Crystal  System  Functional  Remark  Result
a-InGaO (In:Ga = 3:1)  O atom (bonded to 3 In; 3.14 Å from the defect) at an O vacancy (charge 0; the missing O was bonded to 2 In and 2 Ga; nearest metals Ga at 1.8 Å, In at 1.9 Å, Ga at 2.2 Å, In at 2.7 Å and Ga at 3.3 Å)  HSE06 on r²SCAN geometries  such values missed their lab check; a learned potential made the glass; it may ionize in a larger cell  C_Q(¹⁷O) -3.72 MHz
Ge in place of one Si atom 2.5 Å below the Ni/Si-terminated NiSi(111) surface  axes b < a < c  rev-vdW-DF2  -  height h of Ge above the top atoms of the bare surface -2.43 angstrom; off-site displacement of Ge 0.04 angstrom; shortest Ge–Ni distance 2.30 angstrom; shortest Ge–Si distance 2.70 angstrom; partial charge on Ge from Bader analysis 0.25 e; maximum host-atom displacement 0.12 angstrom